Computed values

[BEEF-vdW] HfZrMoN3 in P-6m2, Nb substituting for Zr (site 1 of 2), 1 in 8 (remark: doubtful: it includes the strain energy of another functional's geometry): substitution energy = 0.90 eV
[MACE-MPA-0 (machine-learned potential)] Cu3PSSe3 in Cm, monoclinic, Cl_{Se} center (site 1 of 2), substitution level 1/12: substitution energy = -0.43 eV
[DFT-PBEsol] Y2CoNiO6 in R-3, rhombohedral, Mg_{Ni} center, substitution level 1/4 (remark: doubtful): substitution energy = -3.75 eV
[SevenNet-0 (machine-learned potential)] Ag6InAl in P4/mmm, tetragonal, Cd_{Ag} center (next to 8 Ag, 2 Al and 2 In), substitution level 1/24: substitution energy = 0.01 eV
[SOGGA11] Mg2Sc2Ir4B in I4/mmm, N substituting for B, 1 in 4 (remark: doubtful: it includes the strain energy of another functional's geometry): substitution energy = 1.58 eV
[DFT (r2SCAN)] stannite-type Cu2CdSnSe4, Sc_{Cu} center, substitution level 1/10: substitution energy = -1.61 eV
[SevenNet-l3i5 (machine-learned potential)] SrPdIn4 in P21/m, Ag substituting for Pd, 1 in 4: substitution energy = 1.06 eV
[DFT-PBEsol] La3Sn4Bi in I4/mcm, tetragonal, Sb_{Bi} center, substitution level 1/4: substitution energy = -0.51 eV
[WC] Tl2PtCl4Br2 in I4/mmm, tetragonal, Bi_{Pt} center, substitution level 1/4 (remark: doubtful: it includes the strain energy of another functional's geometry): substitution energy = -0.47 eV
[DFT (r2SCAN)] PtZn2Al in P6_3/mmc, hexagonal, Ge_{Al} center, substitution level 1/8: substitution energy = 0.97 eV
[WC] HfZr3O8 in I-42m, tetragonal, Ta_{Zr} center (site 2 of 2), substitution level 1/12 (remark: doubtful: it includes the strain energy of another functional's geometry): substitution energy = 3.35 eV
[PET-OMat-S (machine-learned potential)] A15 Mo3Al in Pm-3n, cubic, Bi_{Mo} center, substitution level 1/24: substitution energy = 3.38 eV